DFT results

| compound | symmetry | system | functional | remark | result |
|---|---|---|---|---|---|
| bare a-Al2O3 surface | - | Cl atom (bonded to Al, and to Al of the surface) of intact adsorbed AlMe2Cl, surface coverage 0.90 nm⁻² | HSE06 ΔSCF on r2SCAN+rVV10 geometries | its lab check passed, but had no case like this; one small patch, and a learned potential made the glass; at best metastable, as a reacted form is lower | core-level Cl 2p3/2 binding energy (from the vacuum level of the adsorbate-free surface, calibrated to one measured line) 205.44 eV |
| amorphous In-Ga-Zn-O (In:Ga:Zn = 1:1:4) | - | Zn atom (bonded to 4 O; 3.08 Å from the defect) at an O vacancy (charge +2; the missing O was bonded to 2 Ga and 1 Zn; nearest metals Zn at 2.6 Å, Ga at 3.0 Å, Zn at 3.1 Å, Ga at 3.1 Å and In at 3.1 Å) | HSE06 on r2SCAN geometries | such values missed their lab check; a learned potential made the glass; includes a lasting rearrangement of the glass; the sign means little, as η is near 1 | quadrupole coupling C_Q of ⁶⁷Zn 16.5 MHz |
| (Y, Ga)-codoped ZrO2 in the antipolar Pbca structure (6.25% and 6.25% cation substitution, respectively, with compensating vacancies at 3.12% of O sites) | - | zero pressure, one Zr28Y2Ga2O62 SQS | r2SCAN+rVV10 | - | effective coordination number of Y 6.7; mean bond length of Y 2.283 Å; effective coordination number of Zr 6.6; mean bond length of Zr 2.141 Å; effective coordination number of Ga 5.4; mean bond length of Ga 1.990 Å |
| gaseous Ru(allyl)(CO)2⁻ | - | singlet, anion of: (allyl)dicarbonylruthenium | ωB97X-D3(BJ) | - | Hirshfeld charge on the Ru atom 0.04 e; Hirshfeld charge on the allyl ligand -0.40 e; Hirshfeld charge on each carbonyl ligand -0.32 e |
| amorphous In-Ga-Zn-O (In:Ga:Zn = 10:1:1) | - | O vacancy (charge +1; the missing O was bonded to 3 In; nearest metals In at 2.0 Å, In at 2.2 Å, In at 2.3 Å, In at 3.1 Å and In at 3.6 Å) | DFT-HSE06 | not checked against measurements; a learned potential made the glass; it may ionize in a larger cell | energy relative to the mean of the two neighbouring charge states (positive if this form is never stable) 0.62 eV |
| pair of neutral Kr and Sr atoms in vacuum | - | lowest electronic state found, relative to the separated-atom limit | scalar-relativistic CCSD(T) | not checked against measurements | interaction energy (0.7 Å apart) 689.8 eV; interaction energy (0.8 Å apart) 436.3 eV; interaction energy (0.9 Å apart) 291.0 eV; interaction energy (1 Å apart) 199.7 eV; interaction energy (1.3 Å apart) 71.28 eV; interaction energy (1.4 Å apart) 51.03 eV |
| decomposition of surface-bound N2H4 to surface-bound NH2NH and H on Mo(110) with 6.2 coadsorbed Br atoms per nm² | - | surface cell area 1.12 nm² | r2SCAN+rVV10//rev-vdW-DF2 | the same calculation in rev-vdW-DF2 missed its lab check on clean surfaces' barriers; any barrier to entering the layer is left out | energy of the transition state relative to the gas-phase reactant -0.84 eV |
| Ru | Fm-3m | interstitial O at the intrinsic stacking fault on (111), relative to its lowest site in the bulk | r2SCAN (VASP) | not checked against measurements | site energy (1.8 Å from the fault's middle, beside 4 Ru) 0.944 eV; site energy (2.4 Å from the fault's middle, beside 6 Ru) 0.886 eV; site energy (2.7 Å from the fault's middle, beside 4 Ru) 0.438 eV; site energy (4.8 Å from the fault's middle, beside 4 Ru) 0.171 eV; site energy (10.4 Å from the fault's middle, beside 4 Ru) 0.215 eV |
| an isolated pair of neutral Zn and Bi atoms | - | lowest electronic state found, spin-unrestricted | scalar-relativistic r2SCAN | - | net number of unpaired spins (0.35 Å apart) 3; net number of unpaired spins (0.45 Å apart) 1; net number of unpaired spins (0.5 Å apart) 1; net number of unpaired spins (0.6 Å apart) 1; net number of unpaired spins (0.7 Å apart) 1; net number of unpaired spins (0.8 Å apart) 1 |
| diamond cubic silicon | Fd-3m | Fe interstitial, neutral charge state, spin moment 2 μ_B, defect density 1×10²⁰ cm⁻³ | PBEsol (partly with r2SCAN force constants) + T-matrix and Boltzmann transport | the same calculation in r2SCAN missed its lab check; leaves out scattering by the defect's spin or reorientation; from a small supercell, whose images affect the defect strongly | reduction of the lattice thermal conductivity at 300 K 41 %; added thermal resistivity at 300 K 5.2 m K/kW |
| Cu(C6H5O)(H2O)5⁺ (aq) | - | octahedral, doublet, ligand bound by 1 phenolic O; ligand, in any protonation state: phenolate | ωB97M-V/SMD//B3LYP-D4 with no outer waters | - | intrinsic atomic orbital charge on Cu 1.42 e; intrinsic atomic orbital charge on the phenolate ligand -0.74 e; mean intrinsic atomic orbital charge per water ligand 0.06 e; intrinsic atomic orbital charge on the most positive H 0.438 e; spin population on Cu 0.76 |
| bare Co(0001) | - | reaction Ta(NMe2)5 → Ta(NMe2)4* + NMe2* (Ta(NMe2)5 = pentakis(dimethylamido)tantalum), 0.84 nm² cell | r2SCAN+rVV10 | this method missed its lab check on barriers; crowded by its periodic images | activation barrier (from the adsorbed state) 0.55 eV; transition-state energy (relative to the separated reactants) -0.86 eV |
| TaN(10-11) surface reaction Ta(NH2)Br* → Ta(NH2)* + Br* (ε phase, N-terminated slab) | - | - | harmonic transition-state theory on r2SCAN+rVV10//rev-vdW-DF2 | the same calculation in rev-vdW-DF2 missed its lab check on barriers | log10 of the forward rate constant in s⁻¹ (200 °C) 7.1; log10 of the forward rate constant in s⁻¹ (300 °C) 8.2; log10 of the forward rate constant in s⁻¹ (400 °C) 9.0; log10 of the backward rate constant in s⁻¹ (300 °C, per site at unit coverages) 9.6 |
| amorphous In-Ga-Zn-O (In:Ga:Zn = 5:1:3) | - | Zn atom (bonded to 4 O; 3.92 Å from the defect) at interstitial H (charge -1; as a hydroxyl; nearest metals Zn at 2.4 Å, In at 2.5 Å, In at 2.6 Å, In at 2.9 Å and In at 3.1 Å) | DFT-r2SCAN | not checked against measurements; a learned potential made the glass; it may ionize in a larger cell; metals trap two of the electrons, and in HSE06 such forms are almost never as stable as charge +1; includes a lasting rearrangement of the glass; without the cell's charged background, about 0.2 eV higher per unit of positive charge; with the core hole its sign may differ | initial-state Zn 1s binding-energy shift (relative to its element's mean in the defect-free film) -0.09 eV; initial-state Zn 1s binding-energy shift (relative to the same atom without the defect) -0.12 eV |
| monoclinic zirconia | - | Al–C complex (Al_Zr–C_O), charge +3, at a 3-fold site of O, C1 symmetry, local vibrational mode: the 2nd highest of 3, mainly a stretch of O-C | HSE06 at r2SCAN's lattice | its lab check passed, but had no case like this | harmonic wavenumber 1343 cm-1 |
| formation of the RuCl2(NH2)⁺/Cl⁻ ion pair in electron collisions with free RuCl3(NH2) molecules | - | - | B2GP-PLYP-D3(BJ)//ωB97X-D3(BJ) | not checked against measurements; spin-contaminated | thermochemical threshold energy at 0 K 7.99 eV |